First-principles data

Within HSE06, SrPtSb [P-6m2] (remark: doubtful) is found to have a DOS within ~0.4 eV of EF of 0.361 states/eV per atom.
Within PBEsol, a neutral P vacancy (site 1 of 2) in ZrP [R3m] (28-atom cell) is found to have a DOS within ~0.4 eV of EF of 0.389 states/eV per atom.